Simulation summary

HSE06 hybrid DFT predicts that tetragonal BaTiO3 (-2.4% biaxial (110) strain at constant perpendicular cell length) has a theoretical smallest direct gap of 3.524 eV. As measured, unstrained BaTiO3 (tetragonal, P4mm) has a smallest direct gap of 3.13 eV (single crystal, 298 K, from k^2 extrapolation, optical absorption edge).